Compound; Symmetry; Method; Result; measured
Eu6ClF13; #11; DFT-r2SCAN; bulk modulus 74 GPa; -
Na15AgC8N16; #8; DFT-r2SCAN; bulk modulus 48 GPa; -
MoTaSn2Be4Ag8Te16; #1; DFT-HSE06; calculated band gap 0.59 eV; -
indium phosphate; #62; DFT-r2SCAN; formation energy -2.24 eV/atom; -
Ti7Hf3GdAsO24; #1; DFT-HSE06; calculated least direct gap 4.79 eV; -
SnSb32O47; P1; r2SCANh; calculated band gap 1.51 eV; -
Pt3CaP; #129; DFT-PBEsol; calculated band gap 0.00 eV; band gap 0 eV (antiperovskite-based tetragonal, a metal, no gap)
Zr2Pm2O7 (12-1); #4; DFT-r2SCAN; surface energy 0.96 J/m2; -
K3Sr5Ge4Ta4O24; #215; DFT-r2SCAN; calculated band gap 0.00 eV; -
AgBiS2; Fd-3m; DD-RSH-CAM with spin-orbit coupling; calculated band gap 0.97 eV; AgBiS2 (phase not stated): band gap 0.9 eV (reflectivity)
CuSbSe; #8; DFT-r2SCAN; "shear modulus 18 GPa; Young's modulus 48 GPa"; -
Ga6Ca; #123; DFT-r2SCAN; "density 5.48 g/cm³; energy above competing phases 14 meV/atom; cohesive energy 3.02 eV/atom; states at Fermi level 0.24 per eV per atom"; -
HgCs; #2; r2SCAN+rVV10; magnetic moment 0.00 μB/atom; -
ZnMg3Te4; #31; DFT-HSE06; "calculated least direct gap 3.04 eV; calculated band gap with spin-orbit coupling 2.74 eV"; -
Al4GeP3 (100); #115; DFT-PBEsol; surface energy 0.89 J/m2; -
BaNd2Ir2H12Te; C2/m; DFT-r2SCAN; formation energy -0.72 eV/atom; -